* barium chromate (BaCrO4) [Cmcm], (001) face, 11.9 Å film: PBEsol surface energy γ 0.23 J/m²
* S6Se2Sn3Zr [P3m1], Te atom occupying a Se lattice site (next to 3 Zr), 1 in 6: DD-RSH-CAM calculated largest Eg near the Fermi energy 0.995 eV, calculated HOMO-LUMO energy gap ΔEHL 0.995 eV
* Mo4W3 [I4/mmm], neutral vacant Mo site (site 1 of 2), 35-atom cell: MS-PBEl N(E) within ~0.4 eV of EF 0.556 states/eV per atom
* Mg5Sc4 [I4/mmm]: WC formation energy per atom -0.03 eV/atom